First-principles data

We ran DFT-LDA on intermetallic HfPdRuCu [P4/mmm] (2/2 SL) and found that its electronic density of states near the Fermi level (within about 0.4 eV) is 0.494 states/eV per atom.
When PtGeSe [P213] is calculated with HSE06 hybrid DFT, the formation energy from the elements is -0.67 eV/atom.
When W2CoIr [Pmma] (1 + 1 superlattice) is calculated with PET-OMat-S (machine-learned potential), the bulk modulus B is 288 GPa.
When intermetallic IrIn₂Sn₂ [Aea2] (1/1 SL) is calculated with r2SCAN meta-GGA (remark: doubtful), the formation energy from the elements is -0.17 eV/atom.
We ran HSE06 hybrid DFT on MoP₂ (molybdenum phosphide) [Cmc2₁] and found that its formation energy from the elements is -0.62 eV/atom.
We ran HSE12s on an ultrathin sheet of Te₂Se (bilayer, 180° twist, Te on top of Te) (remark: doubtful) and found that its E_vac − E_CBM is 5.28 eV.
When intermetallic CoRhPt₄ [Cmme] (2/2 SL) is calculated with PET-OMat-S (machine-learned potential), the Voigt–Reuss–Hill shear modulus is 85.56 GPa, the VRH Young's modulus is 226.4 GPa, the Voigt-Reuss-Hill Poisson ratio ν_VRH is 0.323, the aggregate compressional wave velocity V_P is 4.291 km/s, the shear sound speed (polycrystalline) is 2.194 km/s and the elastic Debye temperature θ_D is 298.9 K.
We ran DFT (PBEsol) on intermetallic TaPdPtNi [P4/mmm] (2/2 SL) and found that its R(589 nm) is 56.53 %, its refractive index at a wavelength of 589 nm is 5.079, its k at 589 nm is 3.127, its refractive index at a wavelength of 193 nm is 1.318 and its k at 193 nm is 2.280.
When CaCoAuSiGe [Imm2] (1/1 SL) is calculated with HSEsol, the electronic density of states near the Fermi level (within about 0.4 eV) is 0.287 states/eV per atom, the spin polarisation in the vicinity of the Fermi level is -9.01 % and the maximum site-projected spin moment is 1.931 Bohr magnetons.
When KBrF [I4/mmm] is calculated with DFT (PBEsol), the formation energy from the elements is -1.92 eV/atom.
We ran rMS-RPBEl on Ca₂Cu₂AsSb [Pmma] (remark: doubtful: it includes the strain energy of another functional's geometry) and found that its formation energy from the elements is -0.72 eV/atom.
We ran SevenNet-0+D3(BJ) (machine-learned potential) on Zn₂HfSnO₆ (zinc hafnium tin oxide) [R3] (1/1 SL) and found that its atomic volume is 11.6 Å^3/atom.
We ran revM11 on NaLiSc2S4 [P3m1] (3 + 3 superlattice) and found that its calculated E_gap is 7.89 eV.
We ran r2SCAN meta-GGA on AuAlS2 [P3m1] and found that its formation energy from the elements is -0.69 eV/atom.
When B₂AsP [Pmc2₁] is calculated with PBEsol+D3(BJ), the m_h* (harmonic average over directions) is 0.326 m0.
We ran r2SCAN meta-GGA on SrMg₂Ge₂ (strontium magnesium germanide) [I4/mmm] and found that its electronic density of states near the Fermi level (within about 0.4 eV) is 0.286 states/eV per atom.
We ran HSE06 hybrid DFT on Cu₂C₂N₂SeS [Pm] (1/1 SL) and found that its mass per unit volume is 3.140 g/cm^3, its average nearest-neighbor distance ⟨d_NN⟩ is 1.496 Å, its lattice parameter a is 5.995 Å, its unit-cell edge length b is 3.997 Å, its unit-cell parameter c is 6.933 Å and its conventional unit-cell parameter β is 112.5 °.
When IrRh2Al3 [P4/mmm] is calculated with DFT (PBEsol), the elastic stiffness constant C33 is 346.2 GPa, the elastic stiffness constant C44 is 126.7 GPa, the highest Γ-point phonon frequency of the simulation cell is 413.9 cm-1, the Voigt-Reuss-Hill Poisson ratio ν_VRH is 0.284, the aggregate compressional wave velocity V_P is 6.110 km/s and the shear sound speed (polycrystalline) is 3.358 km/s.
When CsAuSeS [P2/m] (4/4 SL) is calculated with MACE-MPA-0 (machine-learned potential), the formation energy from the elements is -0.61 eV/atom.
When CsRbCd₂Sb₂ (cesium rubidium cadmium antimonide) [P4mm] is calculated with HSE06 hybrid DFT, the atomic volume is 36.2 Å^3/atom.
When TaW3 [Fm-3m] is calculated with OFR2, the electronic density of states near the Fermi level (within about 0.4 eV) is 0.410 states/eV per atom.
When intermetallic VPt₄ [I4/m] is calculated with PBEsol+DMFT, the calculated E_gap is 0.00 eV.
We ran r²SCAN+SOC on A-Gd₂O₃ and found that its maximum site-projected spin moment is 6.730 Bohr magnetons and its largest single-atom μ_orb (magnitude) is 0.004 Bohr magnetons.
We ran N12 on Hf₂Zr₂C₂SeS [P-6m2] (3/3 SL) and found that its formation energy from the elements is -1.30 eV/atom.
We ran DFT (PBEsol) on Zr3Ti3CN2 [P-31m] (2 + 2 superlattice) and found that its magnetic moment is 0.04 Bohr magnetons per atom.
We ran DFT (PBEsol) on A15 Ti₃Pt and found that its formation energy from the elements is -0.68 eV/atom.
When ZrSnSe₄ (zirconium tin selenide) [I-4] is calculated with DFT (PBEsol), the bulk modulus B is 14 GPa.
We ran HSE06+D3(BJ) on an ultrathin sheet of NiTe (nickel telluride) (180°-twisted bilayer with Te directly above non-interfacial Te) and found that its E_vac − E_F is 4.96 eV.
We ran PBEsol+DMFT on LiNbO3-type MgTiO3 [R3c] and found that its largest screened d-shell local moment in the paramagnetic phase is 0.042 Bohr magnetons and its largest instantaneous d-shell magnetic moment is 1.169 Bohr magnetons.
When TiVMo2Se4Te4 [P3m1] (1 + 1 superlattice) is calculated with MVS, the magnetic moment is 0.09 Bohr magnetons per atom.
When intermetallic LiNbRuPb [F-43m] is calculated with DFT-LDA, the m_h* (harmonic average over directions) is 0.623 m0.
When intermetallic Pt₂CoNi₂Al₃ [R3m] is calculated with DFT (PBEsol), the atomic volume is 12.7 Å^3/atom.